First-principles data

| Compound | Space group | Case | Theory | Remark | Substitution energy E_sub [eV] |
|---|---|---|---|---|---|
| monoclinic MgCu2V2O8 | C2/m, monoclinic | Nb substituting for vanadium (Nb_V), 1 out of 4 | PBEsol | not the ground state | -0.84 |
| triclinic vanadium pentoxide | P-1, triclinic | As substituting for vanadium (As_V) (5-fold site), 1 out of 8 | rVV10 | - | 5.35 |
| Ba2Ti2Fe2As4O | Fmmm | S substituting for As (next to 4 Ti), 1 in 12 | r²SCAN+SOC | doubtful: it includes the strain energy of another functional's geometry | -1.11 |
| β′-Mg9Si5 | - | Li substituting for Si (Li_Si) (site 2 of 3), 1 out of 10 | r2SCAN | - | 1.10 |
| tetragonal germanium diselenide | I-42d, tetragonal | Sc substituting for Ge (Sc_Ge), 1 out of 10 | PBEsol | - | -1.60 |
| monoclinic Ga2Al3P3Sb2 | Cm, monoclinic | Zn substituting for Ga (Zn_Ga) (site 1 of 2), 1 out of 6 | HSE06 | doubtful: it includes the strain energy of another functional's geometry | 0.65 |
| tetragonal BeAl2SiN4 | I-42m, tetragonal | Ga substituting for Al (Ga_Al), 1 out of 16 | PBEsol | - | 1.77 |
| Sc4CS3 | I4/mmm | Se substituting for S (site 2 of 2), 1 in 12 | LDA | doubtful: it includes the strain energy of another functional's geometry | 1.22 |
| tetragonal Ga2Se2Te | I41md, tetragonal | Bi substituting for Te (Bi_Te), 1 out of 6 | r²SCAN+D4 | - | 1.22 |
| monoclinic Sr3PtPd8 | C2/m, monoclinic | Cd substituting for Pd (Cd_Pd) (7-fold site), 1 out of 24 | r²SCAN+SOC | doubtful: it includes the strain energy of another functional's geometry | -0.28 |
| Ga7BAs4Sb4 | Amm2 | Se substituting for As (site 1 of 3), 1 in 8 | SevenNet-0 (machine-learned potential) | - | -0.40 |
| rhombohedral PtTe | R-3m, rhombohedral | Zn substituting for Pt (Zn_Pt), 1 out of 14 | HSE06 | doubtful: it includes the strain energy of another functional's geometry | 1.11 |